First-principles data

* sulfur [Cmcm, No. 63]: optB88-vdW lowest optical phonon at the zone centre (negative if imaginary) 64.06 cm⁻¹